First-principles data

We ran DFT-r2SCAN on PtNi2Ga (I-4m2) and found that its density of states within about 0.2 eV of the Fermi level is 1.257 states/eV per atom and its mean Fermi velocity is 2.193 10⁵ m/s.
We ran DFT-r2SCAN on BaV2O5 (C2/m) and found that its density is 5.471 g/cm³, its mean distance to the nearest neighbour is 1.955 Å, its lattice constant a is 16.82 Å, its lattice constant b is 3.872 Å, its lattice constant c is 9.184 Å and its β of the conventional cell is 103.7 °.
We ran DFT-HSE06 on Pt5SnSb (P4/mmm) (at 12 GPa) and found that its calculated band gap is 0.00 eV.
When BaNiO3-type BaTiSe3 is calculated with DFT-PBEsol, the formation energy is -1.53 eV/atom.
When tetragonal Sr2MgAl7 intermetallic (P-4m2) is calculated with MACE-MPA-0 (machine-learned potential), the shear modulus (Hill average) is 29.31 GPa, the Young's modulus (Hill average) is 73.78 GPa, the elastic constant C11 is 83.02 GPa, the elastic constant C12 is 27.40 GPa, the elastic constant C13 is 36.38 GPa and the elastic constant C33 is 94.74 GPa.
We ran DFT-PBEsol on rhombohedral silver hafnium tungsten oxide Ag2HfWO6 (R3) and found that its formation energy is -1.93 eV/atom.
We ran MS0 on tetragonal Ta2Ni intermetallic (I4/mmm) and found that its density of states within about 0.2 eV of the Fermi level is 0.896 states/eV per atom and its mean Fermi velocity is 4.025 10⁵ m/s.
When cubic titanium gallium oxide Ti6Ga2O (Fm-3m) is calculated with optB88-vdW (remark: doubtful: the gap is so narrow that the bands may be crossed or inverted), the calculated band gap is 0.09 eV.
When cotunnite HfO2 (Pnma) is calculated with DFT-HSE06, the calculated smallest direct gap is 4.967 eV. When HfO2 (phase not stated) is measured, the smallest direct gap is 5.9 eV.
We ran HSE06+D3(BJ) on rhombohedral ZnS2C2O6F6 (R-3) and found that its calculated smallest direct gap is 8.331 eV.
We ran SCAN on monoclinic SnGeSSe (P2_1/m) (remark: doubtful: it includes the strain energy of another functional's geometry) and found that its formation energy is -0.33 eV/atom.
We ran DFT-HSE06 on trigonal zirconium tantalum indium carbide Zr3TaIn2C2 (P3m1) and found that its elastic constant C33 is 247.6 GPa, its elastic constant C44 is 97.80 GPa, its Poisson's ratio (Hill average) is 0.235, its longitudinal speed of sound in a polycrystal is 5.624 km/s, its transverse speed of sound in a polycrystal is 3.312 km/s and its elastic Debye temperature is 421.3 K.
When RhCuAl3 (I4mm) is calculated with BEEF-vdW, the formation energy is -0.49 eV/atom.
When hexagonal CaCo5 intermetallic (P6/mmm) is calculated with BEEF-vdW, the density of states within about 0.2 eV of the Fermi level is 1.569 states/eV per atom, the spin polarisation near the Fermi level is -83.34 % and the largest spin moment on one atom is 1.704 μB.
When orthorhombic Mn2CoPt2Pd3 intermetallic (Amm2) (at p = 20 GPa) is calculated with DFT-PBEsol, the net magnetic moment is 1.18 μB/atom.
We ran DFT-r2SCAN on orthorhombic scandium nickel silicide Sc2NiSi4 (Ibam) and found that its formation energy is -0.45 eV/atom.
When trigonal Hf2NiCu3AlGa (P3m1) (at p = 7.5 GPa) is calculated with DFT (LDA), the density of states within about 0.4 eV of the Fermi level is 0.415 states/eV per atom.
We ran AM05 on orthorhombic CoCu5 intermetallic (Cmmm) (at p = 5 GPa) and found that its calculated band gap is 0.00 eV.
When tetragonal LiCdPS4 (I-4) is calculated with DFT (LDA), the hole mass (harmonic mean over directions) is 1.028 m_e.
When orthorhombic Ti3Mg5 intermetallic (Pmmm) is calculated with PET-OMat-S (machine-learned potential), the volume is 20.0 Å³/atom.
When Sr2RuMnO6 (I4/m) is calculated with CHGNet 0.3.0 (machine-learned potential) (remark: not the ground state), the volume is 12.5 Å³/atom.
We ran DFT-HSE06 on tetragonal Eu4Sb2O (I4/mmm) (biaxially strained by +2.4% in the (001) plane, cell otherwise fixed) and found that its net magnetic moment is 4.00 μB/atom.
We ran PET-OMAD-S (machine-learned potential) on Au3AgIn3Sb2 (C222) and found that its formation energy is -0.11 eV/atom.
We ran DFT (LDA) on triclinic YBrClI (P-1) (+1% strain applied along the [010] axis) and found that its calculated band gap is 2.45 eV.
When akimotoite (MgSiO3) (R-3) (-1.5% biaxial strain in the (11-20) plane) is calculated with DFT-HSE06, the onset of strong absorption (10 per μm) is 9.152 eV, the reflectance at 589 nm is 6.110 %, the refractive index at 589 nm is 1.657, the extinction coefficient at 589 nm is 0.000, the refractive index at 193 nm is 1.765 and the extinction coefficient at 193 nm is 0.000. In experiments on unstrained MgSiO3 (clinoenstatite), the refractive index is 1.66 (at 589 nm, single value).
When tetragonal calcium nickel antimonide CaNi2Sb2 (P4/nmm) is calculated with DFT-PBEsol, the formation energy is -0.54 eV/atom.
We ran DFT-HSE06 on monoclinic Bi2AlS4I (C2/m) (-2% (001) biaxial strain) and found that its onset of strong absorption (10 per μm) is 3.021 eV, its reflectance at 589 nm is 28.22 %, its refractive index at 589 nm is 3.266, its extinction coefficient at 589 nm is 0.056, its refractive index at 193 nm is 1.352 and its extinction coefficient at 193 nm is 1.785.
When tetragonal CoPt4 intermetallic (I4/mmm) (-0.8% (001) biaxial strain) is calculated with DFT-PBEsol, the volume is 14.1 Å³/atom.
When rhombohedral Ge7SiC8 (R3m) (at p = 1.5 GPa) is calculated with GFN1-xTB (tight binding), the density of states within about 0.4 eV of the Fermi level is 0.187 states/eV per atom.
When Mn2FeCoNi2 (P3m1) is calculated with DFT-PBEsol, the formation energy is 0.12 eV/atom.
We ran DFT-r2SCAN on tetragonal scandium cobalt nickel germanide ScCoNiGe2 (I-4m2) (remark: doubtful: it includes the strain energy of another functional's geometry) and found that its formation energy is -0.55 eV/atom.
When monoclinic uranium cadmium oxide UCd2O5 (C2/c) is calculated with DFT-r2SCAN (remark: doubtful: two programs disagree under PBEsol), the lattice constant b is 5.368 Å and the longest distance from Cd to its first shell of neighbours is 2.534 Å.